Computed values

## Sc5Y3S8 (R-3m)
DFT-r2SCAN results
width of hyperbolic range: 0.00 eV
mean interband ε2 from 800 to 2500 nm: 3.4

## Cu4RuZr5 (P4/mmm)
DFT-r2SCAN results
width of hyperbolic range: 0.00 eV
mean interband ε2 from 800 to 2500 nm: 43

## Sn3PdY3Ge2 (P-62m)
DFT-r2SCAN results
width of hyperbolic range: 0.00 eV
mean interband ε2 from 800 to 2500 nm: 37

## Ti2MoP2 (P4/mbm)
DFT-r2SCAN results
width of hyperbolic range: 0.00 eV
mean interband ε2 from 800 to 2500 nm: 48

## ZnAu5Ca6 (Immm)
DFT-r2SCAN results
width of hyperbolic range: 0.00 eV
mean interband ε2 from 800 to 2500 nm: 7.4

## Pd3Ca2Si5 (Ibam)
DFT-r2SCAN results
width of hyperbolic range: 0.00 eV
mean interband ε2 from 800 to 2500 nm: 39

## ZnCu2Ni9 (P4/mmm)
DFT-r2SCAN results
width of hyperbolic range: 0.00 eV
mean interband ε2 from 800 to 2500 nm: 43

## Rh3YbB2 (P6/mmm)
DFT-r2SCAN results
width of hyperbolic range: 0.00 eV
mean interband ε2 from 800 to 2500 nm: 29

## Ni8YCaC2 (P6/mmm)
DFT-r2SCAN results
width of hyperbolic range: 0.00 eV
mean interband ε2 from 800 to 2500 nm: 37

## AlSnS2 (P3m1)
r2SCAN+rVV10 results
width of hyperbolic range: 0.36 eV
mean interband ε2 from 800 to 2500 nm: 8.8

## Ga3Pd4Ca2 (Cmce)
DFT-r2SCAN results
width of hyperbolic range: 0.00 eV
mean interband ε2 from 800 to 2500 nm: 47

## Sn5Mg3 (Cmmm)
DFT-r2SCAN results
width of hyperbolic range: 0.00 eV
mean interband ε2 from 800 to 2500 nm: 69

## ZnCu2Ir (P4/mmm)
DFT-r2SCAN results
width of hyperbolic range: 0.00 eV
mean interband ε2 from 800 to 2500 nm: 26

## Al4Zn3AuCa2 (P-4m2)
DFT-r2SCAN results
width of hyperbolic range: 0.00 eV
mean interband ε2 from 800 to 2500 nm: 25

## Nb4Ta4Ti3 (C2/m)
DFT-r2SCAN results
width of hyperbolic range: 0.00 eV
mean interband ε2 from 800 to 2500 nm: 53

## RuTa4 (I4/m)
DFT-r2SCAN results
width of hyperbolic range: 0.00 eV
mean interband ε2 from 800 to 2500 nm: 52